First-principles data

We ran GGA-PBEsol on orthorhombic Ni2Pt in Immm and found that its E_form is -0.1 eV per atom. When tetragonal AlInP2 in P-4m2 is calculated with GFN1-xTB (tight binding), the cell volume per atom is 24 Å3/atom. We ran PBE0@PBE on cubic Ge2In2O7 in Fd-3m and found that its calculated E_gap is 3.7 eV. In experiments on Ge2In2O7 (C2/m), the band gap is 4.43 eV. We ran PW91 on a sheet of BiSbSTe2 and found that its calculated lowest direct bandgap is 1.119 eV. When tetragonal As2BGa in P-4m2 is calculated with r²SCAN, the calculated E_gap is 0.8 eV. When orthorhombic Ge2MnO6Tl2 in Fdd2 is calculated with PBE+U, the E_form is -1.8 eV per atom. We ran GGA-PBE on orthorhombic As2In4PSb in Amm2 (uniaxial strain ε = +1.6% along [010]) and found that its cell volume per atom is 31 Å3/atom. We ran PBEsol+SOC on trigonal AlC2Nb in P3m1 (remark: doubtful: it includes the strain energy of another functional's geometry) and found that its E_form is 0.0 eV per atom. When trigonal HgPbTe3Zn in P3m1 is calculated with PBE+D3, the hole conductivity effective mass (directional harmonic mean) is 0.236 mₑ. We ran GGA-PBE on monoclinic Ge2Si4W3 in C2/m (applied [001]–[010] shear of +3%) and found that its density of electronic states g(E) within roughly 0.2 eV on either side of the Fermi level is 0.136 states/eV per atom. When hexagonal C2GeTi in P63mc is calculated with PET-OMat-S+D3(BJ) (machine-learned potential), the lowest optical phonon frequency at Γ (imaginary shown as negative) is 77.14 cm-1. When Cd2HfTiO6 in R3 is calculated with MACE-MPA-0 (machine-learned potential), the E_form is -2.5 eV per atom. We ran GGA-PBEsol on cubic CaFe4Hf in F-43m and found that its cell volume per atom is 14 Å3/atom. When trigonal Al3As4In3N2 in P3m1 (P = 1.5 GPa) is calculated with PET-OMat-S (machine-learned potential), the cell volume per atom is 21 Å3/atom. We ran SCAN on rhombohedral MoW3 in R-3m (under biaxial strain of +2% in the (0001) plane) and found that its density of electronic states g(E) within roughly 0.2 eV on either side of the Fermi level is 0.456 states/eV per atom and its Fermi velocity averaged over the Fermi surface is 8.000 10⁵ m/s. When MgAgCu in Imma (+1% uniaxial strain along [010]) is calculated with PW91, the density of electronic states g(E) within roughly 0.2 eV on either side of the Fermi level is 0.377 states/eV per atom.